Simulation summary

## Ti3VS4 [P-3m1]
r2SCAN+D4 results
maximum atomic magnetic moment μ$_{max}$: 2.01 μB
saturation magnetic polarisation J$_s$: 0.00 T
spin polarization ratio at the Fermi energy (absolute value): 0.0 %
magnetic energy difference ΔE = E$_{other}$ − E$_{FM}$ (lowest-energy other order): -85 meV per magnetic atom

## titanium beryllium boride (Ti$_5$Be$_2$B$_4$) [Immm]
GGA-PBEsol results
calculated density: 4.26 g/cc
DOS(E$_F$): 0.38 per eV per atom

## iron molybdenum oxide (Fe$_2$MoO$_6$) [P4$_2$/mmc]
GGA-PBE results
volume: 34 Å³ per atom

## zirconium titanium silicide (ZrTi$_2$Si$_6$) [Cmcm], compare: mixture
LDA against the same mixture results
formation energy with respect to competing phases (LDA): 15 meV/atom